| Formula | Symmetry | Case | Method | Average volume per atom [Å^3/atom] |
|---|---|---|---|---|
| rhombohedral InAlS3 (indium aluminum sulfide) | R3c, rhombohedral | -2% biaxial strain in the (0001) plane | DFT (PBEsol) | 19 |